At the HSE06-D3(BJ)//r2SCAN+rVV10 level, the reaction OH* + H2O2 → OOH* + H2O (surface group's replacement) on hydroxylated β-Ga2O3(010), with 5.8 terminal OH and 5.8 bridging OH per nm² (1.37 nm² cell) (remark: not checked against measurements) shows an adsorption energy before reaction, E(adsorbed) − E(separated) of -0.91 eV, a reaction energy from separated reactants to separated products of 0.43 eV, a reaction energy from separated reactants to separated products, best site found of -0.10 eV, an energy of the adsorbed products relative to the separated reactants, before desorption of -0.73 eV and an energy cost of desorbing the gaseous product from the surface of 1.16 eV.
At the optB88-vdW on rev-vdW-DF2 geometries level, an ordered monolayer of the thiol C4H10S (R-SH → RS* + H*, R = butyl, H* on a surface anion) on uncoated MgO(100) substrate (3.79 molecules per nm², 1 per cell) (remark: not checked against measurements; protons moved, so the layer isn't quite the equation's product) shows a SAM formation energy per molecule vs the unfunctionalized surface and gas-phase precursor (negative if exothermic) of -0.92 eV.
According to HSE06, a Si dangling bond (backed by two Si and one O) with added O near the interface of HfSiO4 on Si(001) (0.6 Å into the Si from interface 2, the lower (001) face of Si against HfSiO4) (remark: one site in one model; shallow levels aren't counted; a lower structure may be missing; the passivant also bonds to other atoms; includes a wider rearrangement of the stack) has a stable charge q for E$_V$ ≤ E$_F$ ≤ E$_C$ of Si of -1 e.
At the LC-ωPBE-D3(BJ)/SMD//B3LYP-D4 level, the solution-phase Si-Si bond oxidation of SiH$_2$(SiH$_3$)-SiH$_3$ (Si cluster model, oxidizer: H$_2$O$_2$, solvent: water) (4 further explicit waters, etchant at 1 mol/L, multistep oxidation) (remark: this method missed its lab check) shows a Gibbs energy of activation at 25 °C taken as the largest increase from the reactants or any preceding minimum of 134.5 kJ/mol and a log10 of the Eyring rate constant per bond (s⁻¹) at 25 °C and 1 M etchant of -10.8.
According to r2SCAN+rVV10 on rev-vdW-DF2 geometries, an ordered monolayer of the carboxylic acid C13H26O2 (R-COOH → RCOO* + H*, R = dodecyl, H* on a surface anion) on uncoated RuO$_2$(110) substrate (2.55 molecules per nm², 1 per cell) (remark: not checked against measurements; r2SCAN+rVV10's magnetism here may be an artefact) has a bare-surface work function Φ$_0$ of 5.60 eV.
According to RPBE//rev-vdW-DF2, the conversion of adsorbed HCOOH to adsorbed CHOH plus adsorbed oxygen on Ru(10-15) covered beforehand by 2.2 TMM per nm² (1.35 nm² cell, tmm: trimethylenemethane) (remark: the layer has a lower arrangement that the search missed; counts from the reactant's rearranged layer; the search may have missed a lower arrangement of the layer) has a transition-state destabilization relative to the clean surface, both energies referenced to the gas (positive = less stable) of -0.01 eV.
At the HSE06 level, Ni on Al's site in rhombohedral LaAlO3 (R-3c) (in its lowest form at each charge) (remark: rough, as the host's stress is far from linear; not checked against measurements) shows a relaxation volume of the defect with charge 0 of 2.2 Å3.
At the r2SCAN on r2SCAN+rVV10 geometries level, a C atom (bonded to H and 2 C; C-C 1.37 to 1.43 Å) of intact adsorbed Ru(EtCp)2 on clean Si$_{0.5}$Ge$_{0.5}$(100)-p(2×2) with buckled dimers (coverage 0.82 per nm²) (remark: one random arrangement of the alloy; partly dissociated, with a bond stretched by over 18%; less sure, as electrons probably drifted into a level that the hole pulls down) shows a Bader charge on C in the core-hole state, including the charge of the hole of -1.23 e and an adsorbate Bader electron gain in the core-hole state (overstates charge transfer) of 0.32.
At the LAK on r2SCAN geometries level, an O atom (bonded to 2 Ga and 2 Zn at 1.84 to 2.41 Å) in a-Ga-Zn-O (cation ratio Ga:Zn = 1:1) (defect-free, quenched sample 8) (remark: such values missed their lab check; a learned potential made the glass) shows an oxygen-17 quadrupolar coupling C_Q of 4.32 MHz.
At the r2SCAN+rVV10 level, lanthanum and vanadium co-doped tetragonal-phase Hf$_{0.5}$Zr$_{0.5}$O$_2$ (P42/nmc), at 9.38% and 9.38% of cation sites, respectively (stress-free, one quasi-random Hf13Zr13La3V3O64 cell) (remark: the tetragonal cell is distorted, and is tetragonal only on average) shows a Z*(La), mean of 4.33 e, a Z*(Hf), mean of 5.35 e, a Z*(Zr), mean of 5.42 e, a Z*(V), mean of 4.92 e and a Z*(O), mean of -2.62 e.
At the DD-PBE0 on HSE06 geometries level, Li on Zn's site next to Zn on Ga's site in InGaZnO4 (P2/m) (Ga and Zn ordered in rows, charge +1, spin 3/2, about C1 symmetry, nucleus: O with 1 Ga at 1.92 Å, 1 Li at 2.00 Å and 1 Zn at 2.05 Å, 3.34 Å from the atom with the most spin) shows an a$_{iso}$(¹⁷O) of -16.6 MHz, a ¹⁷O dipolar hyperfine coupling T (A∥ = a$_{iso}$ + 2T) of -41.8 MHz, a ¹⁷O nuclear quadrupole coupling e²Qq/h of -13.4 MHz and an atomic spin population (Voronoi partitioning) of 0.827 electrons.
At the r2SCAN with semicore states level, an O atom (bonded to 4 In at 2.10 to 2.41 Å) in amorphous In$_2$O$_3$ (a-In$_2$O$_3$) (defect-free, quenched sample 6) (remark: such values missed their lab check; a learned potential made the glass) shows an oxygen-17 quadrupolar coupling C_Q of 2.38 MHz.